Simulation summary

[LAK with a full core hole on r²SCAN geometries] InGaZnO₄ quenched into the amorphous state at 3 K ps⁻¹, O atom (neighbours Ga at 1.91 Å (which has 5 O), In at 2.07 Å (5 O), In at 2.12 Å (5 O); 2.42 Å from the defect) at an O vacancy (charge +2; the missing O was bonded to 3 In and 1 Zn; nearest metals In at 2.2 Å, In at 2.3 Å, In at 2.6 Å, Zn at 2.7 Å and Ga at 3.1 Å), broadening = 1 eV, energy calibrated to expt. ZnO peak (remark: such values missed their lab check; a learned potential made the glass): O K-edge XAS peak position (5th of 5 peaks) = 547.1 eV